Calculated properties

1. WMg (Cmmm, #65), neutral vacant magnesium site (Va(Mg)), (001) biaxial strain ε = -1.5%, 36-atom cell, Mg-rich limit: DFT-PBEsol defect formation energy 0.7 eV
2. CdZnO2 (Cm), (010) surface, 6.8 Å film: DFT (LDA) (remark: doubtful: it includes the strain energy of another functional's geometry) surface energy 1.2 J/m²